{"compound": "MoO₂Cl₂ adsorbate on Si(110) with a complete Si–H termination layer", "system": "coverage 0.80 × 10¹⁴ cm⁻², molecular state", "method": "RPBE-D3//r2SCAN+rVV10", "remark": "not checked against measurements; at best metastable, as a reacted form is lower in r2SCAN+rVV10", "adsorption energy, negative when adsorption is favourable [eV]": -0.37}
{"compound": "the aqueous cleavage of the In-P bond of In(OH)2(H2O)-PH2 (a cluster model of InP) by HF", "system": "3 further explicit waters, etchant at 1 mol/L, an alternative to the lowest path found, a path on which the metal first binds the new group", "method": "ωB97M-V/C-PCM//B3LYP-D4", "remark": "this method missed its lab check; the metal has fewer neighbors than in many solids, so may react far more easily than its film; the metal may hold too few waters; ωB97M-V's barriers on metals are below measured ones", "maximum Gibbs energy rise from the reactants or any minimum to a later transition state at 25 °C [kJ/mol]": 98.5}